Simulation summary

Formula	Space group	Case	Functional	Remark	Result
cubic TiCo	Pm-3m	-2.4% [111] uniaxial strain	HSE06	doubtful	largest atomic spin magnetic moment 1.585 μB
monoclinic La2NiGaO6	C2/m	AFM stacking of FM (110) layers	HSE06	-	largest atomic spin magnetic moment 0.926 μB
monoclinic Rb4NiO4	C2/m	-	r²SCAN+SOC	-	largest atomic spin magnetic moment 0.962 μB; largest magnitude of the atomic orbital moment μL 0.084 μB
trigonal BaAl2V2O8	P-3	constrained to the BaAl2Zr2O8 lattice	revPBE0	-	largest atomic spin magnetic moment 0.953 μB